the reaction Al(CH3CH(CH2)CH3)3Cl* + Ni(tmeda)Cl* → Ni(CH3CH(CH2)CH3)(tmeda)Cl* + Al(CH3CH(CH2)CH3)2Cl* on Al-terminated Ni2Al3(10-11), tmeda: tetramethylethylenediamine
functional: r2SCAN+rVV10//rev-vdW-DF2
remark: this method puts whole depositions too far uphill; may include the slab's own magnetism
reaction energy with each species adsorbed separately: 2.56 eV